Calculated properties

With r2SCAN meta-GGA, we obtain for HfN in P6₃/mmc an E_f of -1.91 eV per atom. Experiment gives HfN (cubic, Fm-3m) a formation enthalpy of -88.24 kcal/mol.

Calculations on Ti₃WC₄ in P4/mmm with r2SCAN meta-GGA yield an E_f of -0.74 eV per atom.

With r2SCAN meta-GGA, we obtain for NbVB4 in Immm an E_f of -0.73 eV per atom.

With r2SCAN meta-GGA, we obtain for LaCuZnP₂ in P3m1 an E_f of -0.91 eV per atom.

Calculations on MgTe in P6₃/mmc with r²SCAN+rVV10 yield an E_f of -0.94 eV per atom. As measured, MgTe (phase not stated) has a formation enthalpy of -50 kcal/mol (298 K).

With r²SCANh, we obtain for Li₂FeIO₆ in R3̄ an E_f of -1.31 eV per atom.

With r²SCAN+rVV10, we obtain for Sc₂RuSi₂ in C2/m an E_f of -0.94 eV per atom.

Calculations on K2Pt2B in I4cm with r2SCAN meta-GGA yield an E_f of -0.37 eV per atom.

Calculations on tetragonal CsPb2Br5 in I4/mcm with HSE06+D3 yield an E_f of -1.28 eV per atom.

With r2SCAN meta-GGA, we obtain for ThZnC in Cmcm an E_f of -0.31 eV per atom.

Calculations on LuYSc₂O₆ in Pmn2₁ with r2SCAN meta-GGA yield an E_f of -3.83 eV per atom.

Calculations on NaMg₂As₂H in P4mm with DFT (PBE) yield an E_f of -0.39 eV per atom.